First-principles data

- O at an interstitial site in amorphous In-Zn oxide (In:Zn = 5:1 at. ratio), at a site where it relaxes in charge state 0 to a peroxide ion, with O–In bonds of 2.19, 2.20 and 2.64 Å on one O and 2.13 and 2.29 Å on the other: HISS (remark: a learned potential made the glass; not checked against measurements, and a related check on crystals missed; a single hole may be bound too weakly; one site in one model; a lower form of another sort isn't counted) transition level ε(−1/−2) measured down from the CBM 1.48 eV, transition level ε(−1/−2) measured from the VBM 1.32 eV
- NiSi (Pnma), randomly placed Zr atoms on Si sites, 6.2 per 100 lattice sites, or 12% of the Si sites, atoms at rest, averaged over directions: PBEsol + Kubo-Greenwood (remark: many defects may have changed form on relaxing; a cell changed shape, which a film might not allow) ρ0 163 μΩ cm, specific residual resistivity of the defects ρ0/c 26 μΩ cm per % of sites
- amorphous Si40O40N18C10H14 cell representing SiOCN with 11 at.% H, reaction Si-N + H2S → Si-SH + H-N of one molecule with one Si-N bond, at one 1.74 Å bond picked for a low transition state, with the attacked Si bonded to 1 O, 1 N and 2 C, and the leaving N to 1 H and 2 Si at angles of 113° and 121° to the bond, at the transition state: r²SCAN+rVV10 (remark: the glass is a bond-switching model; the attacked bond doesn't fully break) Si(attacked)–N(leaving) distance 1.85 Å, separation between the Si under attack and the incoming molecule's S 2.93 Å, r(S_mol···H_transferred) 1.87 Å, separation between the departing nitrogen and the hydrogen being transferred 1.15 Å
- gaseous Ni(SiCl3)Cl: ωB97M-V//ωB97X-D3(BJ) singlet–triplet gap (ET − ES) 20.5 kJ mol⁻¹
- non-crystalline In–Ga–Zn oxide with [In]:[Ga]:[Zn] = 3:1:2, O atom (bonded to 2 In and 1 Ga; 2.93 Å from the defect) at an O vacancy (charge +2; the missing O was bonded to 2 In and 1 Zn; nearest metals Zn at 2.2 Å, In at 2.6 Å, In at 2.6 Å, Zn at 2.9 Å and In at 3.1 Å): LAK on r²SCAN geometries (remark: such values missed their lab check; a learned potential made the glass) ¹⁷O quadrupolar coupling constant C_Q 4.55 MHz
- non-crystalline In–Ga–Zn oxide with [In]:[Ga]:[Zn] = 1:4:1, O atom (bonded to 2 Ga and 1 Zn at 1.88 to 1.97 Å), quenched structure 6, no defects: LAK on r²SCAN geometries (remark: such values missed their lab check; a learned potential made the glass) ¹⁷O quadrupolar coupling constant C_Q 2.25 MHz
- atomic Ti adsorbed on Al-terminated γ-TiAl(110) precovered with 17.5 Al per nm², 1.37 nm² cell: rev-vdW-DF2 shortest adsorbate-to-substrate Ti–Al bond distance 2.59 Å
- AlH(CH3)2* → Al(CH3)2* + H* on Al3Ta(110), Al-terminated, 8.6 CH3 nm⁻² precoverage, supercell area of 1.4 nm²: optB88-vdW//rev-vdW-DF2 (remark: the same calculation in rev-vdW-DF2 missed its lab check on clean surfaces' barriers; an adsorbed state may be short-lived; the layer has a lower arrangement that the search missed; the layer rearranges into a higher form than its reference, and a lower one may exist) ETS − EIS, with the adsorbed reactant as initial state 1.66 eV
- surface reaction SiCl3N(CH3)2_ads → SiCl2N(CH3)2_ads + Cl_ads on Ti5Si3(0001), Si/Ti termination: rev-vdW-DF2 (remark: this method missed its lab check; the program warned about an electronic state; the saddle is mainly another motion than the bond's breaking) ETS − EIS, with the adsorbed reactant as initial state 0.05 eV, saddle-point energy with respect to the gaseous reactant -1.06 eV
- polar orthorhombic (Pca21) ZrO2 with Ca on 6.25% of the cation sites and Mo on 6.25% of the cation sites, all stresses relaxed to zero, one SQS model Zr28Ca2Mo2O64, homogeneous (not domain-wall) switching with polar and spacer layers swapped: DFT-LDA (remark: the same calculation in r2SCAN+rVV10 missed its lab check; real films switch at far lower fields) intrinsic coercive field for forward switching, from the steepest slope of the energy path 9.0 MV/cm, theoretical intrinsic coercivity from the steepest slope of the polarization-reversal path, backward 8.9 MV/cm
- vanadium aluminium carbide (#194), cadmium interstitial defect: optB86b-vdW on r²SCAN geometries (remark: not checked against measurements; it pushes an atom of Al off its site) E_sol(Cd) vs. bulk Cd 4.49 eV
- interstitial-type C defect near the boundary of non-crystalline HfO2 on non-crystalline InGaZn4O7, 1.1 Å into the amorphous InGaZn4O7 from interface 2, bonded to 3 O at charge +4, bonded to 1 In + 2 O at charge 0: r²SCAN (remark: one site in one model; one charge is only metastable; the glass itself may hold the carrier; includes a wider rearrangement of the stack; the defect moves or rebonds away from this site; not converged with the cell's size; an unsure charge correction; its depth differs with its charge; the same calculation in HSE06 missed its lab check) +4/0 CTL referenced to the VBM of amorphous InGaZn4O7 2.25 eV
- gaseous GeEt2, name: diethylgermanium: G0W0@ωB97X-D3(BJ)//ωB97X-D3(BJ) electron binding energy of occupied level 7, numbered downward from the highest with degenerate levels taken together 13.7 eV, electron binding energy of occupied level 8, numbered downward from the highest with degenerate levels taken together 14.6 eV, electron binding energy of occupied level 9, numbered downward from the highest with degenerate levels taken together 15.1 eV, electron binding energy of occupied level 10, numbered downward from the highest with degenerate levels taken together 15.9 eV, electron binding energy of occupied level 11, numbered downward from the highest with degenerate levels taken together 19.8 eV
- m-zirconium(IV) oxide, oxygen-site carbon paired with zirconium-site scandium, charge +1, spin 1, on the O site with 3 Zr at a mean 2.09 Å, about C1 symmetry, nucleus: Zr with 6 O at 2.04 to 2.33 Å and 1 C at 2.46 Å, 2.46 Å from the atom with the most spin: r²SCAN on HSE06 geometries (remark: the isotropic part lacks core polarization; in a test radical the isotropic part was over 25% off the all-electron value) anisotropic component (A∥ − A_iso)/2 of the ⁹¹Zr hyperfine tensor -5.05 MHz
- cubic gallium monoarsenide, arsenic-site carbon paired with antisite gallium on the arsenic sublattice, charge -1, Cs symmetry, local vibrational mode: the highest of 3: r²SCAN (remark: the structure may be metastable in r2SCAN; may depend on the cell's size and k-points) fraction of the mode's kinetic energy localized on the defect's C atom 0.93, fraction of the mode's kinetic energy on a Ga atom 2.02 Å from the defect's C atom 0.04, angle between ⟨110⟩ and the displacement of the defect C atom 7 °
- amorphous gallium-zinc oxide (5:1 Ga:Zn), Ga atom (neighbours O at 1.84, 1.89, 1.89, 1.93 and 2.23 Å; nearest metal Ga at 2.86 Å; 3.77 Å from the defect) at an O vacancy (charge +2; the missing O was bonded to 3 Ga; nearest metals Ga at 2.1 Å, Ga at 2.6 Å, Ga at 2.7 Å, Ga at 2.9 Å and Ga at 3.8 Å): HSE06 on r²SCAN geometries (remark: such values missed their lab check; a learned potential made the glass; includes a lasting rearrangement of the glass) ⁷¹Ga quadrupole coupling constant (C_Q) -15.5 MHz, EFG tensor asymmetry 0.67
- gaseous TiBr2, name: titanium dibromide: G0W0@ωB97X-D3(BJ)//ωB97X-D3(BJ) (remark: not checked against measurements) electron binding energy of occupied level 1, numbered downward from the highest with degenerate levels taken together 8.6 eV, electron binding energy of occupied level 2, numbered downward from the highest with degenerate levels taken together 9.8 eV, electron binding energy of occupied level 3, numbered downward from the highest with degenerate levels taken together 10.9 eV, electron binding energy of occupied level 4, numbered downward from the highest with degenerate levels taken together 11.2 eV, electron binding energy of occupied level 5, numbered downward from the highest with degenerate levels taken together 11.3 eV, electron binding energy of occupied level 6, numbered downward from the highest with degenerate levels taken together 12.5 eV
- H-transfer step from adsorbed CH3O to the Ir(100) surface, CH3O* → HCHO* + H*: harmonic transition-state theory on RPBE//rev-vdW-DF2 log10(kf/s⁻¹) at 200 °C 7.9, log10(kf/s⁻¹) at 300 °C 8.8, log10(kf/s⁻¹) at 400 °C 9.4, common logarithm of the rate constant of the back reaction in s⁻¹ per site, at 300 °C and unit coverages 6.3
- α-Al2O3(0001) (hydroxylated, bridging OH: 15.3 nm⁻²), band of the umbrella of CH3 bonded to Si (3 modes per cell) at the reacting site before the step O-SiMe3* + AlMe3 → O-AlMe2* + SiMe4 (earlier: SiMe3(NMe2) binds at O-H and loses NMe2 as HNMe2), 1.4 nm² surface cell: GGA-PBEsol (remark: not checked against measurements) IIR per cell (E ⊥ surface) 34 km/mol
- 2H-moly disulfide, molybdenum-site titanium paired with a vacant sulfur site, 2H stacking, cell parameters taken from experiment, defect charge -2: r²SCAN (remark: such values missed their lab check, which had only other elements) initial-state S 2p BE shift vs. pristine bulk (one atom at 2.5 Å from the defect center, lower-valued of 2 distinct environments there) -1.41 eV, mean S 2p BE shift vs. defect-free bulk in the initial-state approximation (2 atoms 2.5 Å from the defect centre, higher-valued of 2 groups at this distance) -1.27 eV, initial-state chemical shift of the Mo 3d binding energy with respect to the defect-free host, averaged over 2 atoms located 2.5 Å from the center of the defect -1.13 eV, initial-state chemical shift of the S 2p binding energy with respect to the defect-free host, averaged over 2 atoms located 3.3 Å from the center of the defect -0.79 eV, initial-state chemical shift of the S 2p binding energy with respect to the defect-free host, averaged over 2 atoms located 3.4 Å from the center of the defect -1.27 eV, initial-state chemical shift of the Mo 3d binding energy with respect to the defect-free host, averaged over 2 atoms located 3.4 Å from the center of the defect -0.90 eV
- bixbyite diindium trioxide, oxygen-site nitrogen, charge +2, spin 1/2, about C1 symmetry, nucleus: In with 5 O at 2.14 to 2.19 Å and 1 N at 2.29 Å, 2.29 Å from the atom with the most spin: r²SCAN on HSE06 geometries CQ(¹¹⁵In) 117 MHz, integrated spin magnetization in the atom's Voronoi volume -0.003 electrons
- m-hafnium(IV) oxide, oxygen-site fluorine paired with hafnium-site yttrium, charge -1, spin 1/2, on the O site with 3 Hf at a mean 2.08 Å, about C1 symmetry, nucleus: Hf with 7 O at 2.04 to 2.24 Å, 3.53 Å from the atom with the most spin: r²SCAN on HSE06 geometries (remark: hardly checked against measurements for such a metal; the orbital term is left out, and may be large; the isotropic part lacks core polarization) Hf-177 isotropic HFCC 10.1 MHz, ¹⁷⁷Hf dipolar HFC A_dip (A∥ = A_iso + 2A_dip) -0.34 MHz
- a-SiO2 with 2.1 OSiMe3/nm² and 2.1 OH/nm², O atom (in CO; bonded to C) of reacted CO (turned into C2H3O (with CH3 from the slab, on Si)), adsorption density 0.69 nm⁻²: HSE06 ΔSCF on r²SCAN+rVV10 geometries (remark: its lab check passed, but had no case like this; one small patch, and a learned potential made the glass; the surface is metastable, as it has a lower form; other products may be lower) binding energy Eb of the oxygen 1s level with respect to the vacuum level of the surface without adsorbates (calibrated to one measured line) 536.57 eV, O 1s relative binding energy (substrate line set to zero) -0.98 eV
- the aqueous cleavage of the Nb-O bond of NbO(OH)2-ONbO(OH)2 (a cluster model of Nb2O5) by H2O2 (keeping its O-O bond), 3 further explicit waters, etchant at 1 mol/L, a path on which the metal first binds the new group: LC-ωPBE-D3(BJ)/SMD//B3LYP-D4 (remark: this method missed its lab check; includes the metal's uptake of water; the metal may hold too few waters; forms with a further bridge, which can be much lower, were left out) ΔG(separated reactants → Int3, 25 °C) with the bond unbroken and a new metal-bound group other than H₂O -49.0 kJ mol⁻¹